Simulation summary

Calculations on AgTaO3 (Pnma) with PBEsol yield a computed band gap of 1.79 eV.
With HSE06, we obtain for Ga<sub>2</sub>InAsSe<sub>3</sub> (Pmm2, No. 25) a computed band gap of 1.25 eV.
With HSE06, we obtain for alpha-VTeO<sub>4</sub> a computed band gap of 3.44 eV.
With r2SCAN+rVV10, we obtain for CdCa<sub>3</sub>O<sub>4</sub> (Cmmm, No. 65) a computed band gap of 3.31 eV.
With r2SCAN, we obtain for Ti12SiN16 (I-43m) a computed band gap of 0.00 eV.
Calculations on NiMgN (P4<sub>2</sub>/mmc, No. 131) with r2SCAN yield a computed band gap of 0.00 eV.
With GW (G0W0 from r2SCAN), we obtain for barium metaantimonate (P-31m, No. 162) (start: r²SCAN) a computed band gap of 5.64 eV.
Calculations on RbSbO2 (P3121) with r2SCAN yield a computed band gap of 1.27 eV.
With G0W0 with spin-orbit coupling, we obtain for AlIn<sub>2</sub>As<sub>3</sub> (Pmn2<sub>1</sub>, No. 31) a computed band gap of 1.05 eV.
With G0W0 with spin-orbit coupling, we obtain for langasite-type lanthanum gallium germanate a computed band gap of 5.84 eV.
Calculations on Al<sub>3</sub>NbO<sub>12</sub>P<sub>2</sub> (P2/c, No. 13) with r2SCAN yield a computed band gap of 5.59 eV.
With r2SCANh, we obtain for BeNaN (Cmce, No. 64) a computed band gap of 2.39 eV.
With r2SCAN, we obtain for NaFe4As2 (P42/mnm) a computed band gap of 0.00 eV.
Calculations on Sn<sub>20</sub>Cu<sub>19</sub>I (P-3m1, No. 164) with r2SCAN+rVV10 yield a computed band gap of 0.00 eV.
Calculations on Sn<sub>2</sub>Ac<sub>2</sub>O<sub>7</sub> (Fd-3m, No. 227) with HSE06 yield a computed band gap of 3.99 eV.
With r2SCAN, we obtain for Cu<sub>2</sub>Pd<sub>2</sub>Er<sub>5</sub> (I4/mmm, No. 139) (remark: 4f levels left out) a computed band gap of 0.00 eV.
With r2SCAN, we obtain for carborundum (P6<sub>3</sub>mc, No. 186) a computed band gap of 2.79 eV. In experiments on SiC (2H, P63mc), the band gap is 3.35 eV (indirect).
With r2SCAN, we obtain for ZrTi15O32 (I-4m2) a computed band gap of 2.55 eV.
With r2SCAN, we obtain for SnNi (P6<sub>3</sub>/mmc, No. 194) a computed band gap of 0.00 eV.
With HSE06, we obtain for Ga2SbP (I-42d) a computed band gap of 1.58 eV.
Calculations on In<sub>2</sub>SrAs<sub>2</sub> (P6<sub>3</sub>/mmc, No. 194) with HSE06 yield a computed band gap of 0.28 eV.
Calculations on Sn<sub>4</sub>Zr<sub>3</sub>HfO<sub>12</sub> (P1, No. 1) with HSEsol yield a computed band gap of 2.52 eV.
Calculations on CdNa<sub>2</sub>Te<sub>2</sub> (Ibam, No. 72) with G0W0 with spin-orbit coupling yield a computed band gap of 2.61 eV.
With HSE06, we obtain for ZrHf<sub>2</sub>N<sub>4</sub> (I-42d, No. 122) a computed band gap of 1.77 eV.